1. WTe2 (tungsten(IV) telluride), nanosheet, -1% in-plane biaxial strain: Stillinger-Weber (force field) (remark: without LO-TO splitting) ω_max(Γ) 264 cm⁻¹
2. TaSbO5 (Pm): DFT-PBE (remark: without LO-TO splitting) ω_max(Γ) 859 cm⁻¹